BaCaSr$_2$Zr$_4$O$_{12}$ (Imm2) | BLYP (remark: doubtful: it includes the strain energy of another functional's geometry) | enthalpy of mixing ΔH$_{mix}$ from the Amm2 end members BaSrZr$_2$O$_6$ and CaSrZr$_2$O$_6$ 3.340 meV atom⁻¹